DFT results

[r2SCAN on HSE06 geometries] 3C-silicon carbide (F-43m), native Si interstitial, 3C polytype, charge +1, spin 1/2, about Cs symmetry, nucleus: Si with 4 C at 1.80 to 1.93 Å and 1 Si at 2.32 Å, 2.32 Å from the atom with the most spin (remark: this charge is never the stable one; the state is in doubt): Voronoi spin population of the atom = 0.022 electrons
[hybrid DFT (HSE06)] beta-silicon nitride (P63/m), Pt substituting for Si, charge +1, spin 1/2, about Cs symmetry, nucleus: Pt with 4 N at 1.84 to 2.00 Å, part of the defect and with the most spin: Voronoi spin population of the atom = 0.393 electrons, atomic s spin population ρ_s (PAW sphere) = -0.001 electrons, spin-up minus spin-down p occupation in the atom's PAW sphere = 0.026 electrons, d-projected spin magnetization within the atom's PAW sphere = 0.319 electrons
[hybrid DFT (HSE06)] monoclinic hafnium oxide, B interstitial, charge 0, spin 1/2, about C1 symmetry, nucleus: Hf with 7 O at 2.04 to 2.24 Å, 3.22 Å from the atom with the most spin (remark: this charge is never the stable one): Voronoi spin population of the atom = 0.011 electrons, atomic s spin population ρ_s (PAW sphere) = 0.001 electrons, spin-up minus spin-down p occupation in the atom's PAW sphere = 0.001 electrons, d-projected spin magnetization within the atom's PAW sphere = 0.010 electrons
[hybrid DFT (HSE06)] diamond cubic silicon (Fd-3m), substitutional Te impurity, charge +1, spin 1/2, about Td symmetry, nucleus: Si with 4 Si at 2.36 Å, 4.49 Å from the atom with the most spin, mean of 6 alike (remark: probably depends on the cell's size; sensitive to the k-mesh): Voronoi spin population of the atom = 0.001 electrons, atomic s spin population ρ_s (PAW sphere) = 0.002 electrons
[hybrid DFT (HSE06)] alpha-quartz silica, Sn–vacancy defect pair (Sn_Si–v_O), charge +1, spin 1/2, about C1 symmetry, nucleus: Si with 4 O at 1.60 to 1.62 Å, 3.29 Å from the atom with the most spin (remark: this charge is never the stable one): Voronoi spin population of the atom = 0.005 electrons, atomic s spin population ρ_s (PAW sphere) = 0.002 electrons, spin-up minus spin-down p occupation in the atom's PAW sphere = 0.004 electrons, d-projected spin magnetization within the atom's PAW sphere = 0.002 electrons
[r2SCAN on HSE06 geometries] zinc-blende SiGe, missing Ge atom, an ordered alloy, charge -3, spin 1/2, about C2v symmetry, nucleus: Ge with 4 Si at 2.41 to 2.56 Å, 2.56 Å from the atom with the most spin, mean of 2 alike (remark: a lower, rearranged state exists; the state is in doubt): Voronoi spin population of the atom = 0.074 electrons
[r2SCAN on HSE06 geometries] Si2N2O (Cmc21), F on O's site next to a vacancy of Si, charge -1, spin 1, about C1 symmetry, nucleus: Si with 1 O at 1.63 Å and 3 N at 1.69 to 1.74 Å, 1.69 Å from the atom with the most spin: Voronoi spin population of the atom = 0.005 electrons
[PBEsol on HSE06 geometries] HZO (HfZrO4) (Pc), O–O defect pair (O_i–O_i), polar orthorhombic phase, Hf and Zr in alternate (001) planes, charge +1, spin 1/2, about C1 symmetry, nucleus: Hf with 8 O at 2.05 to 2.36 Å, 2.19 Å from the atom with the most spin (remark: this charge is never the stable one): Voronoi spin population of the atom = -0.006 electrons
[r2SCAN on HSE06 geometries] α-gallium nitride, Si–vacancy defect pair (Si_Ga–v_Ga), charge -1, spin 1/2, about C1 symmetry, nucleus: Si with 4 N at 1.69 to 1.81 Å, part of the defect, 5.15 Å from the atom with the most spin: Voronoi spin population of the atom = 0.000 electrons
[hybrid DFT (HSE06)] C-type yttrium oxide, N substituting for O, charge +3, spin 1, about C1 symmetry, nucleus: Y with 5 O at 2.12 to 2.28 Å and 1 N at 2.68 Å, 2.68 Å from the atom with the most spin (remark: this charge is never the stable one): Voronoi spin population of the atom = 0.011 electrons, spin-up minus spin-down p occupation in the atom's PAW sphere = 0.008 electrons, d-projected spin magnetization within the atom's PAW sphere = 0.003 electrons, f-orbital spin population in the atom's PAW sphere = 0.002 electrons